| Compound | Case | Theory | Remark | Standard ΔG at 25 °C [kJ/mol] |
|---|---|---|---|---|
| aqueous conversion of [CdF(OH)(H2O)3] (trigonal bipyramidal, singlet) to [CdF(OH)(H2O)4] (trigonal prismatic, singlet) | balanced by liquid water | ωB97M-V/SMD//B3LYP-D4 with 12 explicit outer waters and a learned potential's vibrations | not checked against measurements; unsure by about 10 kJ/mol | 14.0 |
| aqueous conversion of [MnF(OH)(H2O)4]⁺ (octahedral, quintet) to [MnF(OH)(H2O)3]⁺ (square pyramidal, quintet) | balanced by liquid water | r2SCAN-D4/SMD//B3LYP-D4 with no outer waters | not checked against measurements | 23.5 |
| aqueous conversion of [Zn(C6H4NO2)(H2O)4]⁺ (octahedral, singlet, ligand bound by 1 carboxyl O and 1 ring N) to [Zn(C6H4NO2)(H2O)3]⁺ (trigonal bipyramidal, singlet, ligand bound by 1 carboxyl O and 1 ring N) | balanced by liquid water; ligand, in any protonation state: picolinate | LC-ωPBE-D3(BJ)/SMD//B3LYP-D4 with no outer waters | not checked against measurements | -2.1 |
| the aqueous conversion of [Ni(NH3)3(OH)(H2O)2]⁺ (octahedral, triplet) to [Ni(NH3)3(OH)(H2O)]⁺ (square pyramidal, triplet) | balanced by liquid water | r2SCAN-D4/SMD//B3LYP-D4 with no outer waters | not checked against measurements | 5.9 |
| aqueous conversion of [Ti(C3H6NO3)(OH)3(H2O)] (distorted octahedral, singlet, ligand bound by 1 amine N and 1 carboxyl O, protonated at alcohol O) to [Ti(C3H5NO3)(OH)2(H2O)] (octahedral, singlet, ligand bound by 1 alcohol O, 1 amine N and 1 carboxyl O) | balanced by liquid water; ligand, in any protonation state: L-serinate | PBE0-D3(BJ)/SMD//B3LYP-D4 with no outer waters | not checked against measurements | 0.6 |
| aqueous conversion of [Bi(C6H5N3)(OH)(H2O)6]²⁺ (distorted dodecahedral, singlet, ligand bound by 1 ring N, protonated at ring N) to [Bi(C6H4N3)(H2O)7]²⁺ (dodecahedral, singlet, ligand bound by 1 ring N) | balanced by liquid water; ligand, in any protonation state: benzotriazole | ωB97M-V/SMD//B3LYP-D4 with no outer waters | not checked against measurements | 7.1 |
| aqueous conversion of [Ni(NH3)3(H2O)3]²⁺ (octahedral, triplet) to [Ni(NH3)3(H2O)2]²⁺ (square pyramidal, triplet) | balanced by liquid water | LC-ωPBE-D3(BJ)/SMD//B3LYP-D4 with no outer waters | not checked against measurements | 15.8 |
| aqueous conversion of [Mn(NH3)(OH)(H2O)4]⁺ (octahedral, sextet) to [Mn(NH3)(OH)(H2O)2]⁺ (tetrahedral, sextet) | balanced by liquid water | ωB97M-V/SMD//B3LYP-D4 with no outer waters | not checked against measurements | 12.0 |
| aqueous conversion of [Bi(C2H5NO2)(OH)(H2O)3]²⁺ (pentagonal pyramidal, singlet, ligand bound by 2 carboxyl O, protonated at amine N) to [Bi(C2H4NO2)(H2O)5]²⁺ (pentagonal bipyramidal, singlet, ligand bound by 1 amine N and 1 carboxyl O) | balanced by liquid water; ligand, in any protonation state: glycinate | ωB97M-V/SMD//B3LYP-D4 with 12 explicit outer waters and a learned potential's vibrations | not checked against measurements; unsure by about 10 kJ/mol | 3.0 |
| aqueous conversion of [Ce(SO4)2(OH)(H2O)3]⁻ (distorted dodecahedral, singlet, ligand bound by 4 sulfuryl O) to [Ce(SO4)2(OH)(H2O)3]⁻ (pentagonal bipyramidal, singlet, ligand bound by 3 sulfuryl O) | ligand, in any protonation state: sulfate | ωB97M-V/SMD//B3LYP-D4 with no outer waters | not checked against measurements | 12.8 |
| the aqueous conversion of [CaF(OH)(H2O)6] (distorted square antiprismatic, singlet) to [CaF(OH)(H2O)4] (octahedral, singlet) | balanced by liquid water | LC-ωPBE-D3(BJ)/SMD//B3LYP-D4 with no outer waters | not checked against measurements | -19.2 |
| aqueous conversion of [Ag(C3H2O4)(H2O)2]⁻ (roughly seesaw, singlet, ligand bound by 2 carboxyl O) to [Ag(C3H2O4)(H2O)2]⁻ (T-shaped, singlet, ligand bound by 1 carboxyl O) | ligand, in any protonation state: malonate | r2SCAN-D4/SMD//B3LYP-D4 with no outer waters | not checked against measurements | 0.3 |